r2SCAN, with independent particles gives Mo4Al3Ge5 (space group P3212) an imaginary part of the film's refractive index at 365 nm of 2.41 and a refractive index n of the film at 365 nm of 3.84.